PBE gives AuSbO4 [C2/c] a theoretical band gap of 1.87 eV.
PBEsol gives the (110) surface of TaWMo [I4mm] (11.2 Å film) a work function of 4.70 eV.
r2SCAN gives a 2D sheet of BN [P-6m2] (3 layers) an ionization potential of 6.03 eV.
TPSS gives the (10-10) surface of alpha-Na2MgPb (13.4 Å film) a work function of 3.16 eV.